| Formula | Space group | System | Theory | Remark | Result |
|---|---|---|---|---|---|
| In5GaP5Sb | Pmm2 | - | DD-RSH-CAM | - | theoretical widest gap in the density of states around E_F 0.690 eV; theoretical energy of the lowest unoccupied state relative to the highest occupied state 0.690 eV |
| orthorhombic V4Ni2P3 (010) surface | Amm2 | 15.7 Å film | DFT-PBEsol | - | surface energy γ 2.39 J/m2 |
| Mg2CdZnO4 | P4/mmm | neutral O vacancy (next to 1 Cd, 3 Mg and 2 Zn), 32-atom cell | DFT-HSE06 | - | theoretical widest gap in the density of states around E_F 2.206 eV; theoretical energy of the lowest unoccupied state relative to the highest occupied state 2.206 eV |
| AlB2-type CrB2 | - | Ti substituting for Cr, 1 in 8 | HISS | - | mean density of states in a window of roughly ±0.4 eV centred on E_F 0.159 states/eV per atom; near-E_F spin polarization 13.69 %; total magnetic moment per cell 16.48 μB; largest single-site spin moment (m_max) 2.602 μB |
| Y3Pd12Ag | P4/mmm | neutral Y vacancy (site 1 of 2), 32-atom cell | DFT-r2SCAN | - | mean density of states in a window of roughly ±0.4 eV centred on E_F 0.777 states/eV per atom |
| rhombohedral Zr2Mo2C3 | R3m | - | OFR2 | - | mean density of states in a window of roughly ±0.4 eV centred on E_F 0.551 states/eV per atom |
| B2 YAg | - | neutral Y on the Ag site, 32-atom cell, Ag-rich | vdW-DF-cx | doubtful: it includes the strain energy of another functional's geometry | formation energy E_f 2.40 eV |
| Pd4Au4Bi | - | (100) slab, about 9 Å thick (on the ordered crystal's own axes), with Cu for the outermost Au | HISS | - | mean density of states in a window of roughly ±0.2 eV centred on E_F 0.382 states/eV per atom |